When a free-standing [111] nanowire (d = 0.98 nm) of Ta (space group Im-3m, no. 229) (12 atoms per unit cell, T = 300 K, transport along the wire axis) is calculated with PBEsol on rescaled r²SCAN geometries (remark: not checked against measurements; functionals differ widely on its moments), the ballistic conductance for a Fermi level shift of -0.2 eV is 8.50 G₀, the ballistic conductance for a Fermi level shift of -0.1 eV is 10.4 G₀, the ballistic conductance for a Fermi level shift of +0.1 eV is 10.2 G₀ and the ballistic conductance for a Fermi level shift of +0.2 eV is 9.12 G₀.
When a free-standing 1.66 nm diameter [100] nanowire of NiSi2 (space group Fm-3m) (90 atoms per repeat, as Ni30Si60, 300 K, current along the wire) is calculated with PBEsol on rescaled r²SCAN geometries (remark: not checked against measurements; the k-mesh may miscount a channel), the ballistic Landauer conductance is 10.4 G₀, the ballistic conductance per unit area is 0.370 ×10¹⁵ S/m², the bulk-normalized ballistic conductance per area is 0.669 and the relative conductivity σ/σ_bulk (constant-τ approximation, same τ for both) is 0.300.
We ran RPBE on rescaled r²SCAN geometries on a free-standing [100] nanowire (d = 0.46 nm) of Al₃Sc (space group Pm-3m, no. 221) (wire stoichiometry Al₃Sc, 4 atoms in the 1D unit cell, temperature 300 K, axial current flow) (remark: not checked against measurements) and found that its ballistic conductance for a Fermi level shift of -0.2 eV is 2.08 G₀, its ballistic conductance for a Fermi level shift of -0.1 eV is 2.02 G₀, its ballistic conductance for a Fermi level shift of +0.1 eV is 2.11 G₀ and its ballistic conductance for a Fermi level shift of +0.2 eV is 1.23 G₀.
When a free-standing 0.45 nm diameter [100] nanowire of PtSi (space group Pnma) (6 atoms per repeat, as Pt3Si3, 300 K, current along the wire) is calculated with RPBE on rescaled r²SCAN geometries (remark: not checked against measurements; partly reconstructed from the ideal cut), the ballistic conductance for a Fermi level shift of -0.2 eV is 0.600 G₀, the ballistic conductance for a Fermi level shift of -0.1 eV is 0.0303 G₀, the ballistic conductance for a Fermi level shift of +0.1 eV is 0.0224 G₀ and the ballistic conductance for a Fermi level shift of +0.2 eV is 0.524 G₀.
We ran RPBE on rescaled r²SCAN geometries on a free-standing [0001] nanowire (d = 0.44 nm) of TaN (space group P-6m2, no. 187) (wire stoichiometry Ta₂N₂, 4 atoms in the 1D unit cell, temperature 300 K, axial current flow) (remark: not checked against measurements) and found that its ballistic conductance for a Fermi level shift of -0.2 eV is 1.70 G₀, its ballistic conductance for a Fermi level shift of -0.1 eV is 1.70 G₀, its ballistic conductance for a Fermi level shift of +0.1 eV is 1.87 G₀ and its ballistic conductance for a Fermi level shift of +0.2 eV is 1.69 G₀.
We ran RPBE on rescaled r²SCAN geometries on a free-standing [100] nanowire (d = 0.45 nm) of Al (space group Fm-3m, no. 225) (4 atoms per unit cell, T = 300 K, transport along the wire axis) (remark: not checked against measurements; run without spin, though it may be magnetic) and found that its ballistic conductance for a Fermi level shift of -0.2 eV is 3.99 G₀, its ballistic conductance for a Fermi level shift of -0.1 eV is 4.00 G₀, its ballistic conductance for a Fermi level shift of +0.1 eV is 4.00 G₀ and its ballistic conductance for a Fermi level shift of +0.2 eV is 3.95 G₀.
When a free-standing 0.93 nm diameter [110] nanowire of NbP (space group I41md) (20 atoms per repeat, as Nb10P10, 300 K, current along the wire) is calculated with RPBE on rescaled r²SCAN geometries (remark: not checked against measurements; partly reconstructed from the ideal cut; functionals differ widely on its moments; the k-mesh may miscount a channel), the ballistic conductance for a Fermi level shift of -0.2 eV is 3.82 G₀, the ballistic conductance for a Fermi level shift of -0.1 eV is 3.31 G₀, the ballistic conductance for a Fermi level shift of +0.1 eV is 4.32 G₀ and the ballistic conductance for a Fermi level shift of +0.2 eV is 3.30 G₀.
We ran PBEsol on rescaled r²SCAN geometries on a free-standing 0.57 nm diameter [100] nanowire of RuSi (space group Pm-3m) (6 atoms per repeat, as Ru3Si3, 300 K, current along the wire) (remark: not checked against measurements) and found that its ballistic conductance for a Fermi level shift of -0.2 eV is 1.35 G₀, its ballistic conductance for a Fermi level shift of -0.1 eV is 1.49 G₀, its ballistic conductance for a Fermi level shift of +0.1 eV is 3.13 G₀ and its ballistic conductance for a Fermi level shift of +0.2 eV is 4.42 G₀.
We ran RPBE on rescaled r²SCAN geometries on a free-standing [10-10] nanowire (d = 0.55 nm) of Os (space group P6₃/mmc, no. 194) (8 atoms per unit cell, T = 300 K, transport along the wire axis) (remark: not checked against measurements; functionals differ widely on its moments; its moments gain little, and may vanish with more k-points) and found that its ballistic Landauer conductance is 4.92 G₀, its ballistic conductance per unit area is 1.58 ×10¹⁵ S/m², its bulk-normalized ballistic conductance per area is 1.42 and its relative conductivity σ/σ_bulk (constant-τ approximation, same τ for both) is 0.863.
When a free-standing [110] nanowire (d = 1.2 nm) of RhAl (space group Pm-3m, no. 221) (wire stoichiometry Al₁₈Rh₁₈, 36 atoms in the 1D unit cell, temperature 300 K, axial current flow) is calculated with PBEsol + non-self-consistent spin-orbit coupling on rescaled r²SCAN geometries (remark: not checked against measurements; a slightly lower magnetic state may exist), the ballistic Landauer conductance is 8.49 G₀, the ballistic conductance per unit area is 0.585 ×10¹⁵ S/m², the bulk-normalized ballistic conductance per area is 1.39 and the relative conductivity σ/σ_bulk (constant-τ approximation, same τ for both) is 0.695.
When a free-standing 0.61 nm diameter [001] nanowire of Al3Ti (space group I4/mmm) (D022 structure, 16 atoms per repeat, as Al12Ti4, 300 K, current along the wire) is calculated with r2SCAN meta-GGA (remark: not checked against measurements; partly reconstructed from the ideal cut; magnetic here, unlike the bulk, perhaps spuriously), the ballistic conductance for a Fermi level shift of -0.2 eV is 1.54 G₀, the ballistic conductance for a Fermi level shift of -0.1 eV is 1.14 G₀, the ballistic conductance for a Fermi level shift of +0.1 eV is 0.993 G₀ and the ballistic conductance for a Fermi level shift of +0.2 eV is 1.20 G₀.
When a free-standing [100] nanowire (d = 1.17 nm) of RuAl (space group Pm-3m, no. 221) (wire stoichiometry Al₁₂Ru₁₂, 24 atoms in the 1D unit cell, temperature 300 K, axial current flow) is calculated with PBEsol on rescaled r²SCAN geometries (remark: not checked against measurements; functionals differ widely on its moments), the ballistic Landauer conductance is 14.7 G₀, the ballistic conductance per unit area is 1.07 ×10¹⁵ S/m², the bulk-normalized ballistic conductance per area is 0.838 and the relative conductivity σ/σ_bulk (constant-τ approximation, same τ for both) is 0.589.
We ran PBEsol + non-self-consistent spin-orbit coupling on rescaled r²SCAN geometries on a free-standing [0001] nanowire (d = 0.45 nm) of Pd₂Si (space group P-62m, no. 189) (wire stoichiometry Pd₂Si₂, 4 atoms in the 1D unit cell, temperature 300 K, axial current flow) (remark: not checked against measurements; partly reconstructed from the ideal cut) and found that its ballistic conductance for a Fermi level shift of -0.2 eV is 0.546 G₀, its ballistic conductance for a Fermi level shift of -0.1 eV is 0.0194 G₀, its ballistic conductance for a Fermi level shift of +0.1 eV is 0.0422 G₀ and its ballistic conductance for a Fermi level shift of +0.2 eV is 1.14 G₀.
We ran RPBE on rescaled r²SCAN geometries on a free-standing [100] nanowire (d = 0.83 nm) of IrAl (space group Pm-3m, no. 221) (wire stoichiometry Al₆Ir₆, 12 atoms in the 1D unit cell, temperature 300 K, axial current flow) (remark: not checked against measurements) and found that its ballistic conductance for a Fermi level shift of -0.2 eV is 6.07 G₀, its ballistic conductance for a Fermi level shift of -0.1 eV is 6.74 G₀, its ballistic conductance for a Fermi level shift of +0.1 eV is 6.23 G₀ and its ballistic conductance for a Fermi level shift of +0.2 eV is 5.67 G₀.
We ran PBEsol + non-self-consistent spin-orbit coupling on rescaled r²SCAN geometries on a free-standing [100] nanowire (d = 0.46 nm) of Ag (space group Fm-3m, no. 225) (4 atoms per unit cell, T = 300 K, transport along the wire axis) (remark: not checked against measurements) and found that its ballistic conductance for a Fermi level shift of -0.2 eV is 2.97 G₀, its ballistic conductance for a Fermi level shift of -0.1 eV is 3.00 G₀, its ballistic conductance for a Fermi level shift of +0.1 eV is 3.01 G₀ and its ballistic conductance for a Fermi level shift of +0.2 eV is 3.03 G₀.
When a free-standing [110] nanowire (d = 0.8 nm) of PtAl (space group P2₁3, no. 198) (wire stoichiometry Al₁₂Pt₁₂, 24 atoms in the 1D unit cell, temperature 300 K, axial current flow) is calculated with r2SCAN meta-GGA (remark: not checked against measurements), the ballistic Landauer conductance is 2.84 G₀, the ballistic conductance per unit area is 0.437 ×10¹⁵ S/m², the bulk-normalized ballistic conductance per area is 2.23 and the relative conductivity σ/σ_bulk (constant-τ approximation, same τ for both) is 1.10.
When a free-standing [10-10] nanowire (d = 0.86 nm) of Co (space group P6₃/mmc, no. 194) (24 atoms per unit cell, T = 300 K, transport along the wire axis) is calculated with RPBE on rescaled PBEsol geometries (remark: not checked against measurements; a lower magnetic state may have been missed), the ballistic conductance for a Fermi level shift of -0.2 eV is 5.92 G₀, the ballistic conductance for a Fermi level shift of -0.1 eV is 6.87 G₀, the ballistic conductance for a Fermi level shift of +0.1 eV is 7.69 G₀ and the ballistic conductance for a Fermi level shift of +0.2 eV is 6.12 G₀.
We ran PBEsol on rescaled r²SCAN geometries on a free-standing 0.57 nm diameter [100] nanowire of WSi2 (space group I4/mmm) (6 atoms per repeat, as W2Si4, 300 K, current along the wire) (remark: not checked against measurements; partly reconstructed from the ideal cut; very sensitive to the Fermi level) and found that its ballistic conductance for a Fermi level shift of -0.2 eV is 3.05 G₀, its ballistic conductance for a Fermi level shift of -0.1 eV is 2.87 G₀, its ballistic conductance for a Fermi level shift of +0.1 eV is 1.33 G₀ and its ballistic conductance for a Fermi level shift of +0.2 eV is 3.75 G₀.
When a free-standing 0.58 nm diameter [110] nanowire of MoSi2 (space group I4/mmm) (9 atoms per repeat, as Mo3Si6, 300 K, current along the wire) is calculated with PBEsol on rescaled r²SCAN geometries (remark: not checked against measurements; partly reconstructed from the ideal cut), the ballistic conductance for a Fermi level shift of -0.2 eV is 2.14 G₀, the ballistic conductance for a Fermi level shift of -0.1 eV is 0.857 G₀, the ballistic conductance for a Fermi level shift of +0.1 eV is 0.880 G₀ and the ballistic conductance for a Fermi level shift of +0.2 eV is 1.85 G₀.
When a free-standing [110] nanowire (d = 1.07 nm) of RhSi (space group P2₁3, no. 198) (wire stoichiometry Rh₂₃Si₂₃, 46 atoms in the 1D unit cell, temperature 300 K, axial current flow) is calculated with PBEsol + non-self-consistent spin-orbit coupling on rescaled r²SCAN geometries (remark: not checked against measurements), the ballistic Landauer conductance is 1.68 G₀, the ballistic conductance per unit area is 0.146 ×10¹⁵ S/m², the bulk-normalized ballistic conductance per area is 1.48 and the relative conductivity σ/σ_bulk (constant-τ approximation, same τ for both) is 0.683.
We ran r2SCAN meta-GGA on a free-standing [100] nanowire (d = 0.49 nm) of TaP (space group I4₁md, no. 109) (wire stoichiometry Ta₂P₂, 4 atoms in the 1D unit cell, temperature 300 K, axial current flow) (remark: not checked against measurements; gapped, so only thermal carriers conduct and the value is very unsure; another spin state competes) and found that its ballistic Landauer conductance is 0.0277 G₀, its ballistic conductance per unit area is 0.0113 ×10¹⁵ S/m², its bulk-normalized ballistic conductance per area is 0.222 and its relative conductivity σ/σ_bulk (constant-τ approximation, same τ for both) is 0.0669.
When a free-standing 0.63 nm diameter [111] nanowire of TiN (space group Fm-3m) (24 atoms per repeat, as Ti12N12, 300 K, current along the wire) is calculated with PBEsol on rescaled r²SCAN geometries (remark: not checked against measurements), the ballistic conductance for a Fermi level shift of -0.2 eV is 2.47 G₀, the ballistic conductance for a Fermi level shift of -0.1 eV is 2.67 G₀, the ballistic conductance for a Fermi level shift of +0.1 eV is 2.13 G₀ and the ballistic conductance for a Fermi level shift of +0.2 eV is 2.26 G₀.